First-principles data

formula; space group; theory; spin splitting at the valence edge in r2SCAN [meV]; linear coefficient of the valence edge's spin splitting in r2SCAN [eV Å]; share of Rashba's pattern in the valence edge's spins in r2SCAN [%]; spin splitting at the conduction edge in r2SCAN [meV]; linear coefficient of the conduction edge's spin splitting in r2SCAN [eV Å]
Zn2SiTe4; I-42m; r²SCAN with spin-orbit coupling; 0.000; 0.10; 0.00; 2; 0.09